Simulation summary

DFT-PBEsol run on alpha-cristobalite SiO2 (101) surface carrying 4.9 × 10¹⁴ single silanols/cm², band of the bend of OH bonded to Hf and Si (mixed with the Si-O stretch of OH bonded to Si; bend of OH bonded to Si; the higher in wavenumber of 2 such; 2 modes per cell) at the reacting site before the step Hf-O-H* + GaMe3 → Hf-O-GaMe2* + CH4 (earlier: HfCl4 binds at O-H and loses Cl as HCl, then H2O replaces the grafted group's Cl with OH, releasing HCl (three times)), 1.6 nm² supercell (remark: such values missed their lab check in r2SCAN+rVV10) finished: intensity-weighted mean harmonic frequency = 972 cm-1